tetragonal Ba2NRuZn (space group P4/mmm, No. 123) by r2SCAN+rVV10 (remark: metallic, and in good metals electrons carry most of the heat) => bulk-to-shear modulus ratio 2.04, longitudinal wave velocity 4.11 km s⁻¹, shear wave velocity 2.24 km s⁻¹, average sound speed v_avg 2.50 km s⁻¹, Θ_D 255 K, lower limit of lattice thermal conductivity 0.56 W/(m K)
cubic CoCs3N6O12 (space group Fm-3, No. 202) by r2SCAN+U => bulk-to-shear modulus ratio 1.93, longitudinal wave velocity 3.16 km s⁻¹, shear wave velocity 1.75 km s⁻¹, average sound speed v_avg 1.95 km s⁻¹, Θ_D 230 K, lower limit of lattice thermal conductivity 0.58 W/(m K)